r2SCAN+SOC gives a neutral missing Zr atom in MgZrGa6 (space group #123) (32-atom cell) a DOS near EF (about ±0.4 eV) of 0.359 states/eV per atom.
PET-OMat-S (machine-learned potential) gives In2Al3P4Sb (space group Cm) a θD^el of 350.8 K.
DFT-LDA predicts that B2 FeSi has a calculated electronic band gap of 0.00 eV. As measured, FeSi (phase not stated) has a band gap of 0.05 eV (100 to 170 K, transport gap from intrinsic conductivity, intrinsic conductivity Arrhenius fit).
r2SCAN meta-GGA predicts that a substitutional Al impurity at the Si site in WMn2Si (space group #123) (1 in 8) has a unit-cell parameter a of 4.036 angstrom, a cell length c of 2.951 angstrom, an avg. dopant–NN distance (8 neighbors) of 2.533 angstrom and a volumetric strain based on volume per atom of 0.607 %.
HSE06+D3(BJ) gives a substitutional Bi impurity at the S site in 2H-GaS (1 in 16) a calculated largest energy gap near the Fermi level of 1.323 eV and a calculated energy of the lowest unoccupied state relative to the highest occupied state of 0.000 eV. When undoped GaS (P63/mmc) is measured, the band gap is 2.5 eV.
r2SCAN meta-GGA gives Te substituting for Se in NiAs-type TiSe (space group P63/mmc) (1 in 18) a unit-cell parameter a of 3.449 angstrom, a cell length c of 6.761 angstrom, an avg. dopant–NN distance (6 neighbors) of 2.755 angstrom and a volumetric strain based on volume per atom of 1.506 %.
HSE06 hybrid DFT predicts that a (11-20) film of ZrAuGa (about 9 Å thick, with Ag for the outermost Au) has a DOS near EF (about ±0.2 eV) of 0.620 states/eV per atom.
r2SCAN meta-GGA predicts that the (100) surface of IrNi (space group I41/amd) (7.3 Å film) has a DOS near EF (about ±0.2 eV) of 1.403 states/eV per atom.
TASK gives a neutral missing Pd atom in a sheet of PdCl2 (36-atom cell) a total spin magnetic moment of the cell of 2 Bohr magnetons and a largest atomic spin magnetic moment of 0.493 Bohr magnetons.
DFT (PBEsol) predicts that a substitutional W impurity at the Ti site in Ti2NbN3 (space group #71) (under -2% of biaxial strain in the (010) plane, 10% W) has a unit-cell parameter a of 2.951 angstrom, a b of 4.325 angstrom, a cell length c of 8.889 angstrom, an avg. dopant–NN distance (6 neighbors) of 2.136 angstrom and a volumetric strain based on volume per atom of 0.625 %.
DFT (PBEsol) gives a (110) slab of PdNi2Sn4 (space group #12) (3.9 Å film) a surface formation energy of 1.17 J/m^2.
optB88-vdW predicts that the (100) surface of Nb3Si2 (space group P4/mbm) (6.7 Å film) has a work function Φ of 4.61 eV.
vdW-DF-cx predicts that the (11-20) surface of Pt2Al3 (space group P-3m1) (6.3 Å film) has a work function Φ of 4.61 eV.
r2SCAN meta-GGA gives InGaAl6As6BiSb (space group Cm) an average distance between In and its 4 nearest neighbours of 2.620 angstrom and an average distance between Ga and its 4 nearest neighbours of 2.483 angstrom.
WC gives the (110) surface of MnRhTe (space group F-43m) (8.6 Å film) a net magnetic moment μ of 1.34 μB/atom.
MS1 predicts that Ru2Rh2Co5 (space group #44) (remark: doubtful: it includes the strain energy of another functional's geometry) has an enthalpy of mixing ΔH_mix from the I4/mmm end members Rh4Co5 and Ru4Co5 of 13.85 meV per atom.